a-InGaZnO4 (cooling rate 270 K/ps), Zn atom (bonded to 4 O; 3.83 Å from the defect) at an O vacancy holding one H (charge -1; as H on metal; the missing O was bonded to 2 In and 2 Ga; nearest metals Ga at 1.8 Å, Ga at 2.3 Å, In at 2.5 Å, Zn at 3.4 Å and In at 3.5 Å) | DFT-r2SCAN (remark: such values missed their lab check; a learned potential made the glass; the structure isn't a minimum in HSE06; it may ionize in a larger cell; metals trap two of the electrons, and in HSE06 such forms are almost never as stable as charge +1; includes a lasting rearrangement of the glass) | C_Q(⁶⁷Zn) 17.6 MHz | electric-field-gradient (EFG) asymmetry η 0.65